First-principles data

- reaction MoO2Cl2(g) + CH3OH(g) → Mo(s) + CO2(g) + 2 HCl(g) + H2O(g): ωB97M-V with measured sublimation enthalpies (remark: this method missed its lab check) ΔHr at 298 K -0.59 eV
- reaction NbCp(CO)4(g) + 2 SiH3N(CH3)2(g) → NbSi2(s) + 2 CH3NCH2(g) + 5/3 CH3CCH(g) + 4 CO(g) + 19/6 H2(g): ωB97M(2) with measured sublimation enthalpies and rev-vdW-DF2's formation energy of the solid (remark: the same calculation in ωB97M-V missed its lab check) ΔHr at 298 K 5.23 eV